First-principles data

When a two-dimensional (2D) nanosheet of PtS6SnV (Cm, #8) (1 layer) is calculated with PBEsol (remark: doubtful), the electron affinity (EA) is 5.85 eV.
We ran TASK on a two-dimensional (2D) nanosheet of Se2Sn and found that its electron affinity (EA) is 4.92 eV.
We ran LDA on wolframite-type MoO4Zn (110) (3.6 Å film) and found that its electron affinity (EA) is 4.74 eV.
We ran HSE06 on LiNaO2Zn (100) (C2/m, #12) (10.5 Å film) and found that its electron affinity (EA) is 1.60 eV.
When a two-dimensional (2D) nanosheet of MoSeTe3W (Pmn2_1, #31) (1 layer) is calculated with r2SCAN+rVV10 (remark: doubtful), the electron affinity (EA) is 4.00 eV.
We ran TM on Cd3Mg2STe4 (11-20) (R3m, #160) (8.9 Å film) and found that its electron affinity (EA) is 3.55 eV.
When Mg2SeTe (11-20) (R-3m, #166) (8.0 Å film) is calculated with SCAN, the electron affinity (EA) is 3.57 eV.
We ran HSE06 on the (010) surface of SrSnS2 (Cm) (5.9 Å film) and found that its electron affinity (EA) is 1.77 eV.